Computed values

Within DFT-r2SCAN, PdSi on an AlN(000-1) substrate is found to have an interface energy per unit area of 1.62 J m⁻².